Simulation summary

Zn(acac) adsorbed on Ru(0001), acac: acetylacetonate | rev-vdW-DF2 | net Bader charge on the adsorbate -0.41 e | work function change on adsorption (one adsorbate per 1.02 nm²) -1.34 eV | highest harmonic wavenumber of the adsorbate 3061 cm-1